compound, space group, case, theory, remark, result
OsTlOCl4, C2/m, +2% biaxial strain in the (100) plane, r²SCAN+rVV10, -, longest Os bond length in the first coordination shell 1.878 Å; strain along the (100) plane normal -1.926 %
Mn2OsSi, Pmmm, -1.2% biaxial strain in the (100) plane, GGA-PBEsol, doubtful, longest Os bond length in the first coordination shell 2.501 Å; strain along the (100) plane normal 1.218 %
OsHBr6, C2/m, at 2 GPa, r²SCAN+D3(BJ), -, longest Os bond length in the first coordination shell 2.505 Å; relative volume change -10.15 %